First-principles data

At the r²SCAN level, monoclinic Hg3ZnTe4 in Pm (uniaxial strain ∥ [100]: -2.4%) shows a maximum first-shell bond length around tellurium of 2.863 Å and an average lateral strain of 0.637 %.
At the r²SCAN level, Hg2Zn3S2Te3 in Imm2 shows a maximum first-shell bond length around tellurium of 2.800 Å.
At the r²SCAN+D3(BJ) level, monoclinic Hf2PtSe3Te3 in Cm (uniaxial strain ∥ [010]: -3%) shows a maximum first-shell bond length around tellurium of 2.931 Å and an average lateral strain of 0.854 %.
According to r²SCAN+D3(BJ), monoclinic Ga4TeSeS2 in Cm (biaxially strained by +1% in the (100) plane) has a maximum first-shell bond length around tellurium of 2.630 Å and a lattice strain Δd/d_0 of the (100) planes of -0.604 %.